Calculated properties

Q³ α-cristobalite SiO2(101) surface (4.9 SiOH nm⁻²), band of the Mo-C stretch of CH3 bonded to Mo (one mode per cell) at the reacting site after the step O-MoCl4* + AlMe3 → O-MoMeCl3* + AlMe2Cl (earlier: MoCl5 binds at O-H and loses Cl as HCl), simulation cell of 1.6 nm² by rev-vdW-DF2 (remark: the product may have lower forms) => average length of the stretching bonds 2.104 Å